Computed values

the reactant complex of the gas-phase ligand exchange Cu(acac)2 + Al(C2H5)3 → Cu(C2H5)(acac) + Al(C2H5)2(acac) (doublet; acac: acetylacetonate) was studied in ωB97X-D3(BJ), where its Cu–O distance (bond broken in the reaction) equals 1.96 Å, its MBO(Cu–O) for the bond broken during the reaction equals 0.95, its Al–C distance (bond broken in the reaction) equals 2.00 Å, its MBO(Al–C) for the bond broken during the reaction equals 0.98, its Cu–C separation for the bond created by the reaction equals 2.77 Å and its Mayer bond index of the Cu-C bond that the reaction creates equals 0.07.